Computed values

- bare (111) face of Pt, one impact of a neutral 4 eV Xe atom, incident at 45° from the normal, on a line that passes 1.61 Å from Pt at the top and 1.20 Å from Pt at the top, slab at 0 K, at the moment of the greatest force on the projectile: RPBE on r²SCAN geometries (remark: not checked against measurements; one trajectory, not a mean) potential energy V (zero for the slab at rest with the projectile far away) 1.87 eV
- bare Si(100), with buckled dimers (p(2×2)), one impact of a neutral 15 eV Ar atom, incident along the normal, on a line that passes 1.79 Å from Si at the top and 0.84 Å from Si 1.4 Å below the top, slab at 0 K, at the moment of the greatest force on the projectile: r²SCAN+rVV10 on r²SCAN geometries (remark: not checked against measurements; one trajectory, not a mean) potential energy V (zero for the slab at rest with the projectile far away) 5.55 eV
- graphite(0001) surface, one impact of a neutral 5 eV Ar atom, incident at 45° from the normal, on a line that passes 2.00 Å from C at the top and 1.01 Å from C at the top, slab at 0 K, at the moment of the greatest force on the projectile: PBEsol on r²SCAN geometries (remark: not checked against measurements; one trajectory, not a mean) potential energy V (zero for the slab at rest with the projectile far away) 1.74 eV
- bare W(100), one impact of a neutral 15 eV He atom, incident along the normal, on a line that passes 0.93 Å from W at the top and 1.44 Å from W 1.5 Å below the top, slab at 0 K, at the moment of the greatest force on the projectile: r2SCAN (remark: not checked against measurements; one trajectory, not a mean) potential energy V (zero for the slab at rest with the projectile far away) 10.68 eV
- monoclinic HfO2(-111) after fluorination to a coverage of 18.3 F/nm², one impact of a neutral 25 eV H atom, incident along the normal, on a line that passes 1.14 Å from F 1.0 Å above the top and 1.30 Å from Hf 0.5 Å below the top, slab at 0 K, at the moment of the greatest force on the projectile: r2SCAN (remark: not checked against measurements; one trajectory, not a mean) potential energy V (zero for the slab at rest with the projectile far away) 14.54 eV